Relaxed structures from a DFT study of P on N's site next to interstitial Ga in GaN (P63mc)

They can include metastable forms and reference structures, such as a clean host or a free molecule. Learned potentials proposed many of the starting structures, and made any amorphous part.

A periodic cell (Ga79N77P, charge +3), relaxed in HSE06:
157
Lattice="11.1469 -2.7582 5.178 -1.5924 -8.2745 10.356 6.3697 -5.5163 -10.356" pbc="T T T"
N 8.053 -6.386 -8.32
Ga 6.544 -7.257 -7.614
N 6.38 -7.351 -5.752
N 9.56 -7.357 -5.787
N 12.736 -7.348 -5.813
N 4.777 -4.609 -5.815
Ga 9.532 -9.192 -5.166
Ga 11.143 -6.423 -5.166
Ga 6.372 -9.204 -5.14
Ga 4.772 -6.424 -5.141
Ga 7.99 -6.419 -5.131
N 6.368 -9.193 -3.21
N 9.537 -9.194 -3.226
N 12.69 -9.175 -3.227
N 15.872 -9.232 -3.191
N 4.78 -6.431 -3.21
N 7.96 -6.436 -3.205
N 11.139 -6.43 -3.218
N 3.198 -3.668 -3.232
N 6.37 -3.669 -3.224
Ga 4.784 -10.117 -2.579
Ga 7.956 -10.115 -2.581
Ga 11.104 -10.109 -2.58
Ga 6.371 -7.355 -2.574
Ga 9.546 -7.358 -2.588
Ga 12.725 -7.332 -2.589
Ga 15.925 -7.298 -2.561
Ga 4.785 -4.59 -2.582
Ga 7.95 -4.6 -2.589
Ga 14.18 -10.038 -2.451
N 6.417 -12.829 -0.626
N 4.796 -10.114 -0.635
N 7.975 -10.094 -0.638
N 11.147 -10.107 -0.638
N 14.321 -10.116 -0.576
N 3.226 -7.394 -0.645
N 6.378 -7.352 -0.626
N 9.549 -7.357 -0.644
N 12.756 -7.366 -0.647
N 4.796 -4.593 -0.635
N 7.953 -4.601 -0.644
N 11.147 -4.595 -0.626
N 3.252 -1.83 -0.632
Ga 11.15 -6.462 -0.06
Ga 14.325 -11.96 0.04
Ga 4.815 -11.929 0.003
Ga 8.006 -11.91 0.001
Ga 11.157 -11.94 -0.004
Ga 3.205 -9.213 -0.004
Ga 6.379 -9.191 -0.008
Ga 9.556 -9.187 -0.002
Ga 12.714 -9.188 0.03
Ga 4.786 -6.433 -0.012
Ga 7.965 -6.434 -0.009
Ga 14.333 -6.431 -0.003
Ga 3.232 -3.666 0.002
Ga 6.378 -3.668 -0.01
Ga 1.813 -0.8 0.113
N 11.152 -11.944 1.943
N 3.185 -9.201 1.946
N 6.365 -9.209 1.943
N 11.156 -6.486 1.89
N 1.585 -6.438 1.942
N 4.758 -6.43 1.939
N 6.354 -3.666 1.949
N 9.509 -3.644 1.89
N 9.578 -14.7 1.951
N 4.782 -11.972 1.953
N 14.338 -11.961 1.966
N 7.981 -11.938 1.952
N 9.555 -9.197 1.952
N 12.743 -9.211 1.96
N 7.955 -6.436 1.969
N 3.169 -3.664 1.952
Ga 11.125 -4.607 2.289
Ga 6.334 -7.373 2.528
Ga 9.557 -7.366 2.542
Ga 12.773 -7.372 2.532
Ga 7.943 -4.584 2.539
Ga 9.567 -12.862 2.59
Ga 12.734 -12.855 2.589
Ga 6.403 -12.811 2.633
Ga 4.773 -10.114 2.584
Ga 7.964 -10.107 2.582
Ga 11.145 -10.115 2.588
Ga 14.342 -10.123 2.59
Ga 3.184 -7.368 2.585
Ga 1.642 -4.631 2.616
Ga 4.772 -4.599 2.576
Ga 3.257 -1.84 2.634
Ga 6.384 -1.826 2.582
N 14.291 -15.453 4.494
N 9.549 -12.868 4.543
N 12.721 -12.816 4.536
N 1.601 -10.122 4.525
N 4.759 -10.131 4.533
N 7.936 -10.135 4.536
N 11.14 -10.102 4.544
N 12.876 -7.476 4.495
N 3.161 -7.362 4.533
N 6.28 -7.402 4.494
N 9.517 -7.413 4.546
N 1.575 -4.596 4.54
N 4.735 -4.602 4.529
N 7.879 -4.59 4.542
N 6.363 -12.869 4.567
P 11.11 -4.615 4.565
Ga 7.818 -6.511 4.999
Ga 11.279 -6.828 5.108
Ga 9.273 -3.369 5.11
Ga 12.677 -14.612 5.176
Ga 4.771 -11.954 5.192
Ga 7.957 -11.964 5.189
Ga 11.127 -11.939 5.179
Ga 9.516 -9.263 5.18
Ga 12.794 -9.298 5.172
Ga 3.179 -9.198 5.174
Ga 6.341 -9.234 5.163
Ga 1.584 -6.442 5.185
Ga 4.724 -6.434 5.165
Ga 6.277 -3.663 5.178
Ga 9.649 -5.464 6.305
N 12.739 -14.719 7.121
N 7.955 -11.961 7.138
N 11.146 -11.964 7.13
N 3.191 -9.187 7.124
N 6.382 -9.177 7.111
N 9.55 -9.241 7.129
N 1.6 -6.434 7.131
N 4.793 -6.424 7.114
N 8.077 -6.369 7.067
N 11.09 -6.461 7.166
Ga 9.549 -12.87 7.77
Ga 12.743 -12.869 7.761
Ga 1.601 -10.106 7.763
Ga 4.776 -10.109 7.759
Ga 7.943 -10.138 7.765
Ga 11.159 -10.141 7.767
Ga 0.018 -7.364 7.774
Ga 3.188 -7.355 7.764
Ga 6.337 -7.368 7.753
Ga 9.545 -7.523 7.908
N 4.811 -10.108 9.706
N 7.969 -10.095 9.706
N 11.148 -10.108 9.708
N 3.207 -7.346 9.714
N 6.391 -7.334 9.684
N 9.549 -7.371 9.783
Ga 7.936 -11.937 10.296
Ga 11.171 -11.947 10.315
Ga 6.381 -9.179 10.339
Ga 3.248 -9.18 10.354
Ga 9.564 -9.229 10.388
N 11.168 -11.945 12.267
N 6.365 -9.169 12.287
N 9.575 -9.202 12.322
Ga 7.957 -10.075 12.887

A periodic cell (Ga79N77P, charge +1), relaxed in HSE06:
157
Lattice="11.1469 -2.7582 5.178 -1.5924 -8.2745 10.356 6.3697 -5.5163 -10.356" pbc="T T T"
N 7.972 -6.424 -8.422
Ga 6.384 -7.367 -7.826
N 6.393 -7.376 -5.89
N 4.771 -4.603 -5.853
N 9.573 -7.348 -5.803
N 12.73 -7.321 -5.733
Ga 4.756 -6.509 -5.369
Ga 7.962 -6.449 -5.262
Ga 6.375 -9.188 -5.193
Ga 9.558 -9.192 -5.176
Ga 11.131 -6.41 -5.146
N 4.723 -6.577 -3.467
N 6.424 -3.563 -3.501
N 7.946 -6.458 -3.313
N 3.18 -3.682 -3.294
N 6.368 -9.216 -3.235
N 9.548 -9.187 -3.221
N 12.719 -9.189 -3.247
N 15.922 -9.198 -3.231
N 11.122 -6.415 -3.199
Ga 4.824 -4.635 -3.133
Ga 7.984 -4.551 -2.948
Ga 6.334 -7.379 -2.722
Ga 4.767 -10.113 -2.598
Ga 7.967 -10.111 -2.594
Ga 11.141 -10.114 -2.599
Ga 14.302 -10.121 -2.644
Ga 12.715 -7.361 -2.608
Ga 15.916 -7.355 -2.631
Ga 9.532 -7.349 -2.596
Ga 5.867 -5.267 -1.239
N 14.279 -10.136 -0.713
N 12.715 -7.361 -0.657
P 7.983 -4.52 -0.659
N 6.367 -12.868 -0.631
N 4.757 -10.113 -0.644
N 7.947 -10.086 -0.643
N 11.151 -10.128 -0.646
N 3.148 -7.366 -0.645
N 9.569 -7.404 -0.634
N 6.27 -7.314 -0.636
N 11.223 -4.582 -0.625
N 3.192 -1.861 -0.629
Ga 14.297 -6.426 -0.084
Ga 4.776 -11.952 -0.001
Ga 11.151 -11.955 -0.008
Ga 7.953 -11.929 -0.015
Ga 14.322 -11.944 -0.012
Ga 6.341 -9.213 -0.019
Ga 9.577 -9.233 -0.003
Ga 12.733 -9.198 -0.019
Ga 11.143 -6.431 0.005
Ga 1.604 -0.918 -0.006
Ga 7.986 -6.646 0.124
N 4.74 -4.632 0.14
Ga 3.112 -3.664 0.101
Ga 4.591 -6.613 0.324
Ga 6.245 -3.39 0.364
N 14.322 -11.963 1.947
N 4.777 -11.936 1.948
N 7.973 -11.935 1.932
N 11.151 -11.949 1.943
N 3.164 -9.188 1.931
N 6.381 -9.18 1.922
N 9.565 -9.193 1.946
N 12.737 -9.198 1.94
N 9.558 -14.705 1.96
N 7.961 -6.468 2.035
N 1.593 -6.435 1.969
N 11.159 -6.437 1.959
N 9.616 -3.655 2.038
N 3.11 -3.641 2.053
N 4.749 -6.535 2.182
N 6.4 -3.609 2.212
Ga 6.386 -12.864 2.536
Ga 4.773 -10.075 2.535
Ga 9.56 -12.859 2.571
Ga 12.735 -12.865 2.583
Ga 7.967 -10.1 2.567
Ga 11.15 -10.116 2.585
Ga 14.328 -10.119 2.551
Ga 9.586 -7.372 2.622
Ga 12.761 -7.368 2.58
Ga 1.562 -4.6 2.635
Ga 4.735 -4.6 2.58
Ga 8.005 -4.597 2.636
Ga 11.196 -4.611 2.628
Ga 3.183 -1.816 2.616
Ga 3.116 -7.402 2.7
Ga 6.384 -7.397 2.692
Ga 6.375 -1.753 2.71
N 6.408 -12.871 4.481
N 9.575 -12.869 4.515
N 12.723 -12.878 4.534
N 1.625 -10.104 4.525
N 7.964 -10.086 4.513
N 11.139 -10.113 4.539
N 4.789 -10.043 4.462
N 12.743 -7.362 4.535
N 14.325 -15.619 4.571
N 3.16 -7.366 4.618
N 6.381 -7.363 4.611
N 9.566 -7.36 4.556
N 1.587 -4.605 4.576
N 4.764 -4.605 4.558
N 7.977 -4.605 4.575
N 11.162 -4.605 4.566
Ga 4.809 -11.892 4.96
Ga 8.005 -11.922 5.097
Ga 12.736 -14.698 5.208
Ga 14.296 -11.973 5.162
Ga 11.145 -11.947 5.177
Ga 3.204 -9.205 5.2
Ga 6.376 -9.201 5.201
Ga 9.554 -9.194 5.184
Ga 12.709 -9.193 5.19
Ga 1.585 -6.429 5.219
Ga 4.773 -6.433 5.193
Ga 7.975 -6.443 5.197
Ga 11.15 -6.448 5.183
Ga 6.356 -3.68 5.158
Ga 9.562 -3.679 5.18
N 8.031 -11.912 7.037
N 12.726 -14.706 7.146
N 11.152 -11.944 7.129
N 3.195 -9.202 7.147
N 9.56 -9.188 7.134
N 11.138 -6.451 7.122
N 4.775 -6.44 7.144
N 7.959 -6.448 7.133
N 6.377 -9.2 7.153
N 1.589 -6.435 7.159
Ga 9.562 -12.853 7.771
Ga 12.735 -12.868 7.757
Ga 1.622 -10.138 7.774
Ga 4.784 -10.125 7.757
Ga 7.976 -10.108 7.768
Ga 11.141 -10.109 7.775
Ga 0.005 -7.359 7.777
Ga 3.186 -7.356 7.767
Ga 6.367 -7.357 7.769
Ga 9.548 -7.349 7.765
N 11.154 -10.104 9.732
N 4.74 -10.041 9.734
N 8.011 -10.043 9.73
N 6.369 -7.357 9.721
N 3.169 -7.324 9.718
N 9.56 -7.322 9.717
Ga 11.216 -11.941 10.37
Ga 6.382 -9.175 10.369
Ga 3.147 -9.137 10.363
Ga 9.593 -9.134 10.365
Ga 8.23 -11.79 10.491
N 11.18 -11.96 12.323
N 6.373 -9.192 12.325
N 9.562 -9.192 12.318
Ga 7.969 -10.082 12.989

A periodic cell (Ga79N77P, charge +3), relaxed in DD-r2SCAN (18.4% exact exchange):
157
Lattice="11.0986 -2.7462 5.1569 -1.5855 -8.2385 10.3138 6.342 -5.4924 -10.3138" pbc="T T T"
N 8.015 -6.36 -8.287
Ga 6.512 -7.228 -7.583
N 9.517 -7.326 -5.764
N 12.679 -7.317 -5.79
N 4.754 -4.591 -5.792
N 6.35 -7.32 -5.728
Ga 6.343 -9.165 -5.118
Ga 9.488 -9.154 -5.145
Ga 4.75 -6.398 -5.119
Ga 7.953 -6.392 -5.11
Ga 11.093 -6.396 -5.145
N 6.338 -9.154 -3.197
N 9.494 -9.155 -3.214
N 15.802 -9.195 -3.178
N 12.634 -9.137 -3.214
N 4.758 -6.404 -3.196
N 7.923 -6.409 -3.193
N 11.089 -6.403 -3.205
N 3.182 -3.653 -3.219
N 6.341 -3.654 -3.211
Ga 4.761 -10.075 -2.568
Ga 7.92 -10.072 -2.57
Ga 11.054 -10.066 -2.57
Ga 6.341 -7.324 -2.562
Ga 9.503 -7.327 -2.578
Ga 12.668 -7.301 -2.578
Ga 15.854 -7.27 -2.551
Ga 4.762 -4.571 -2.571
Ga 7.914 -4.582 -2.578
Ga 14.117 -9.996 -2.44
N 6.388 -12.774 -0.624
N 4.773 -10.071 -0.633
N 7.939 -10.051 -0.636
N 11.097 -10.064 -0.636
N 14.258 -10.073 -0.573
N 3.21 -7.363 -0.642
N 6.348 -7.321 -0.623
N 9.505 -7.326 -0.641
N 12.7 -7.336 -0.645
N 4.774 -4.574 -0.633
N 7.917 -4.583 -0.641
N 11.097 -4.576 -0.624
N 3.238 -1.823 -0.63
Ga 11.1 -6.435 -0.06
Ga 4.793 -11.878 0.002
Ga 7.971 -11.859 0.001
Ga 11.108 -11.889 -0.005
Ga 14.261 -11.909 0.041
Ga 3.19 -9.174 -0.004
Ga 6.35 -9.152 -0.008
Ga 9.513 -9.148 -0.002
Ga 12.657 -9.149 0.03
Ga 4.763 -6.406 -0.012
Ga 7.928 -6.407 -0.008
Ga 14.27 -6.404 -0.003
Ga 3.216 -3.651 0.001
Ga 6.349 -3.653 -0.009
Ga 1.805 -0.797 0.113
N 9.535 -14.637 1.943
N 4.759 -11.922 1.944
N 7.944 -11.888 1.944
N 11.101 -11.893 1.935
N 3.169 -9.163 1.937
N 6.335 -9.171 1.935
N 9.512 -9.158 1.944
N 11.106 -6.46 1.882
N 1.576 -6.411 1.933
N 4.735 -6.403 1.931
N 6.324 -3.651 1.941
N 3.153 -3.649 1.944
N 9.466 -3.629 1.881
N 14.274 -11.91 1.959
N 12.686 -9.172 1.952
N 7.918 -6.409 1.962
Ga 11.075 -4.588 2.279
Ga 6.304 -7.343 2.518
Ga 9.514 -7.335 2.532
Ga 12.717 -7.341 2.522
Ga 7.906 -4.565 2.529
Ga 6.374 -12.757 2.622
Ga 9.524 -12.807 2.579
Ga 12.677 -12.8 2.579
Ga 4.75 -10.073 2.573
Ga 7.927 -10.065 2.572
Ga 11.095 -10.073 2.577
Ga 14.279 -10.08 2.58
Ga 3.168 -7.337 2.574
Ga 1.631 -4.611 2.605
Ga 4.748 -4.58 2.566
Ga 3.241 -1.833 2.623
Ga 6.355 -1.819 2.572
N 14.227 -15.387 4.475
N 6.333 -12.815 4.548
N 9.506 -12.813 4.524
N 12.664 -12.762 4.517
N 1.592 -10.08 4.506
N 4.735 -10.089 4.513
N 7.9 -10.092 4.517
N 11.089 -10.059 4.526
N 6.25 -7.372 4.475
N 9.473 -7.38 4.528
N 12.818 -7.444 4.477
N 3.144 -7.331 4.513
N 1.565 -4.577 4.521
N 4.712 -4.584 4.51
N 7.844 -4.573 4.525
P 11.063 -4.594 4.544
Ga 7.78 -6.485 4.98
Ga 6.311 -9.196 5.141
Ga 11.228 -6.797 5.088
Ga 4.701 -6.408 5.144
Ga 9.234 -3.356 5.089
Ga 12.62 -14.55 5.154
Ga 4.748 -11.904 5.17
Ga 7.921 -11.914 5.168
Ga 11.077 -11.888 5.158
Ga 12.736 -9.258 5.151
Ga 3.163 -9.16 5.153
Ga 9.473 -9.224 5.159
Ga 1.575 -6.415 5.164
Ga 6.248 -3.648 5.157
Ga 9.604 -5.443 6.273
N 8.038 -6.343 7.039
N 12.683 -14.657 7.091
N 7.918 -11.91 7.108
N 11.096 -11.914 7.1
N 9.506 -9.202 7.099
N 3.176 -9.148 7.094
N 6.353 -9.138 7.082
N 1.592 -6.407 7.101
N 4.771 -6.397 7.084
N 11.038 -6.433 7.137
Ga 9.506 -12.815 7.739
Ga 12.686 -12.815 7.729
Ga 1.593 -10.063 7.731
Ga 4.754 -10.065 7.728
Ga 7.907 -10.095 7.733
Ga 11.109 -10.098 7.735
Ga 0.017 -7.332 7.742
Ga 3.173 -7.324 7.733
Ga 6.311 -7.335 7.72
Ga 9.501 -7.491 7.876
N 6.362 -7.303 9.644
N 4.789 -10.065 9.666
N 7.933 -10.052 9.666
N 11.098 -10.065 9.668
N 3.192 -7.315 9.674
N 9.506 -7.34 9.743
Ga 7.899 -11.886 10.254
Ga 11.121 -11.896 10.272
Ga 9.521 -9.189 10.346
Ga 3.233 -9.141 10.311
Ga 6.352 -9.14 10.297
N 11.118 -11.894 12.215
N 6.336 -9.13 12.236
N 9.532 -9.163 12.272
Ga 7.921 -10.032 12.834

A periodic cell (Ga79N77P, charge +1), relaxed in DD-r2SCAN (18.4% exact exchange):
157
Lattice="11.0986 -2.7462 5.1569 -1.5855 -8.2385 10.3138 6.342 -5.4924 -10.3138" pbc="T T T"
N 7.937 -6.4 -8.387
Ga 6.356 -7.339 -7.793
N 6.366 -7.348 -5.866
N 9.532 -7.319 -5.778
N 4.751 -4.587 -5.83
N 12.675 -7.293 -5.709
Ga 4.736 -6.483 -5.346
Ga 6.348 -9.152 -5.17
Ga 7.928 -6.425 -5.239
Ga 11.083 -6.385 -5.123
N 4.702 -6.554 -3.454
N 6.398 -3.55 -3.488
N 7.912 -6.434 -3.299
N 3.171 -3.673 -3.277
N 6.341 -9.18 -3.221
N 9.507 -9.151 -3.207
N 12.664 -9.153 -3.233
N 15.853 -9.162 -3.217
N 11.074 -6.391 -3.184
Ga 4.809 -4.621 -3.106
Ga 7.95 -4.534 -2.934
Ga 6.306 -7.35 -2.71
Ga 4.747 -10.073 -2.586
Ga 7.933 -10.071 -2.582
Ga 11.093 -10.074 -2.587
Ga 14.24 -10.081 -2.632
Ga 9.49 -7.321 -2.585
Ga 12.661 -7.333 -2.595
Ga 15.847 -7.327 -2.62
Ga 5.842 -5.252 -1.222
N 14.217 -10.095 -0.709
N 12.662 -7.333 -0.652
P 7.947 -4.505 -0.656
N 6.339 -12.816 -0.628
N 4.736 -10.072 -0.64
N 11.103 -10.088 -0.643
N 7.912 -10.045 -0.64
N 9.528 -7.376 -0.63
N 3.134 -7.338 -0.642
N 6.241 -7.283 -0.632
N 11.174 -4.566 -0.621
N 3.179 -1.857 -0.625
Ga 14.238 -6.404 -0.079
Ga 4.755 -11.904 0
Ga 7.918 -11.88 -0.014
Ga 11.103 -11.907 -0.007
Ga 14.26 -11.896 -0.011
Ga 6.314 -9.175 -0.018
Ga 9.536 -9.197 -0.001
Ga 12.678 -9.162 -0.018
Ga 11.096 -6.407 0.006
Ga 1.597 -0.918 -0.005
Ga 7.953 -6.621 0.126
N 4.718 -4.618 0.146
Ga 3.097 -3.652 0.104
Ga 4.567 -6.589 0.327
Ga 6.217 -3.379 0.363
N 4.757 -11.887 1.94
N 7.939 -11.886 1.925
N 11.102 -11.901 1.936
N 14.26 -11.915 1.939
N 3.15 -9.152 1.923
N 9.524 -9.157 1.939
N 12.682 -9.162 1.933
N 6.354 -9.143 1.914
N 9.516 -14.645 1.953
N 1.586 -6.411 1.962
N 7.927 -6.443 2.028
N 11.112 -6.414 1.952
N 3.095 -3.628 2.048
N 9.574 -3.644 2.031
N 4.728 -6.512 2.176
N 6.373 -3.598 2.204
Ga 6.358 -12.812 2.527
Ga 14.266 -10.079 2.542
Ga 4.753 -10.035 2.525
Ga 9.519 -12.807 2.562
Ga 12.68 -12.813 2.573
Ga 7.933 -10.06 2.558
Ga 11.102 -10.076 2.576
Ga 9.546 -7.344 2.613
Ga 12.708 -7.34 2.571
Ga 1.555 -4.585 2.627
Ga 4.715 -4.585 2.57
Ga 7.97 -4.581 2.629
Ga 11.148 -4.595 2.619
Ga 3.169 -1.812 2.608
Ga 3.101 -7.374 2.692
Ga 6.357 -7.369 2.684
Ga 6.347 -1.749 2.7
N 4.768 -10.002 4.444
N 6.381 -12.818 4.464
N 9.534 -12.817 4.498
N 12.668 -12.826 4.516
N 1.619 -10.065 4.508
N 11.09 -10.073 4.521
N 7.929 -10.046 4.495
N 9.525 -7.332 4.539
N 12.688 -7.334 4.518
N 4.743 -4.589 4.54
N 11.114 -4.589 4.548
N 14.263 -15.555 4.553
N 3.146 -7.338 4.602
N 6.354 -7.334 4.594
N 1.58 -4.589 4.559
N 7.943 -4.589 4.559
Ga 4.787 -11.845 4.94
Ga 7.971 -11.874 5.077
Ga 14.233 -11.926 5.142
Ga 6.328 -3.668 5.138
Ga 12.681 -14.639 5.188
Ga 11.097 -11.9 5.158
Ga 3.191 -9.169 5.181
Ga 6.349 -9.165 5.182
Ga 9.512 -9.158 5.165
Ga 12.654 -9.157 5.17
Ga 1.579 -6.405 5.2
Ga 4.752 -6.409 5.173
Ga 7.941 -6.419 5.178
Ga 11.102 -6.423 5.163
Ga 3.174 -3.664 5.16
Ga 9.521 -3.666 5.16
N 7.998 -11.863 7.009
N 12.671 -14.646 7.118
N 11.105 -11.896 7.101
N 3.182 -9.166 7.119
N 6.35 -9.164 7.125
N 9.519 -9.151 7.106
N 1.583 -6.411 7.131
N 4.754 -6.415 7.116
N 7.925 -6.424 7.105
N 11.09 -6.427 7.095
Ga 9.521 -12.801 7.741
Ga 12.68 -12.817 7.727
Ga 1.616 -10.1 7.744
Ga 4.764 -10.085 7.726
Ga 7.943 -10.067 7.738
Ga 11.093 -10.069 7.745
Ga 0.005 -7.331 7.747
Ga 3.173 -7.328 7.737
Ga 6.34 -7.328 7.739
Ga 9.507 -7.321 7.736
N 11.106 -10.065 9.694
N 4.718 -10.001 9.695
N 7.977 -10.003 9.692
N 3.155 -7.296 9.679
N 6.341 -7.329 9.683
N 9.519 -7.294 9.678
Ga 11.168 -11.893 10.329
Ga 3.133 -9.101 10.322
Ga 6.355 -9.138 10.327
Ga 9.552 -9.099 10.324
Ga 8.192 -11.744 10.449
N 11.132 -11.913 12.274
N 6.345 -9.157 12.274
N 9.521 -9.157 12.269
Ga 7.934 -10.043 12.937
